{"compound": "a-Si0.58B0.36Zr0.06O1.82", "method": "r²SCAN+rVV10", "remark": "a learned potential made the glass", "density [g/cm³]": 2.245, "Young's modulus [GPa]": 42.455, "mean coordination of the cations": 3.662, "mean bond length [Å]": 1.570, "formation energy [eV/atom]": -2.852}
{"compound": "a-Bi0.59Nb0.41O1.91", "method": "r²SCAN+rVV10", "remark": "a learned potential made the glass", "density [g/cm³]": 6.98}
{"compound": "a-Si0.49Al0.26Ba0.25O1.62", "method": "r²SCAN+rVV10", "remark": "a learned potential made the glass", "density [g/cm³]": 3.45}
{"compound": "a-Si0.52Ca0.29P0.11B0.08O1.725", "method": "r²SCAN+rVV10", "remark": "a learned potential made the glass", "density [g/cm³]": 2.569, "Young's modulus [GPa]": 57.095, "mean coordination of the cations": 4.466, "mean bond length [Å]": 1.887, "formation energy [eV/atom]": -3.002}